DFT (PBEsol) gives NiSi(001) surface (space group Pmmn) (9.4 Å thick) an avg. NN distance rNN of 2.335 angstrom, a film thickness (nucleus to nucleus) of 7.860 angstrom and a separation of the closest pair of atoms of 2.335 angstrom.
DFT (PBEsol) gives FeCoNi(010) surface (space group Imm2) (8.8 Å thick) an avg. NN distance rNN of 2.433 angstrom, a film thickness (nucleus to nucleus) of 6.992 angstrom and a separation of the closest pair of atoms of 2.417 angstrom.